Computed values

crystal; symmetry; functional; calculated band gap [eV]
monoclinic Al2F4O9Si4; C2; DFT-r2SCAN; 6.6
monoclinic Cr3FeS6; P2_1/m; DFT-r2SCAN; 0.3
rhombohedral Nb2S6Ta; R-3m; r2SCAN+D3; 0.0
orthorhombic GeO6Ta2; Pmn2_1; DFT-HSE06; 2.4